Crystal, Symmetry, System, Theory, Remark, Result
non-crystalline In–Ga–Zn oxide with [In]:[Ga]:[Zn] = 1:1:4, -, "Ga atom (bonded to 4 O; 2.72 Å from the defect) at an O vacancy holding two H (charge 0; as two H on metals; the missing O was bonded to 1 In and 3 Zn; nearest metals Zn at 1.9 Å, Zn at 2.1 Å, Zn at 2.3 Å, In at 2.6 Å and Zn at 3.1 Å)", LAK on r²SCAN geometries, such values missed their lab check; a learned potential made the glass, quadrupole coupling C_Q of ⁷¹Ga 13.2 MHz
AlSc₂, "P6₃/mmc, no. 194", -, optB88-vdW//rev-vdW-DF2, not checked against measurements, harmonic free energy of formation at 200 °C -0.375 eV/atom; harmonic free energy of formation at 300 °C -0.374 eV/atom; harmonic free energy of formation at 400 °C -0.373 eV/atom